Simulation summary

| formula | case | method | remark | log10(R_W(110)/R_Si3N4) for uptake at 150 °C | log10(R_W(110)/R_Si3N4) for uptake at 250 °C | log10(R_W(110)/R_Si3N4) for uptake at 350 °C |
|---|---|---|---|---|---|---|
| adsorbate-free W(110) against non-crystalline Si3N4 with 4.3 NH2 and 4.3 NH per square nanometre | initial uptake of tetrakis(dimethylamido)hafnium after the inhibitor benzaldehyde (100 Pa; a full layer wherever it stays), at 10 Pa precursor | transition-state theory on r2SCAN+rVV10 (no better than guessing on published processes) | this method missed its lab check on sticking probabilities; first steps on ideal surfaces, not a film's selectivity; one patch of a glass that a learned potential made; the slab has a lower form; this approach missed its lab check on selectivity; uptake on W(110) may be too high | -3.6 | -3.3 | -2.9 |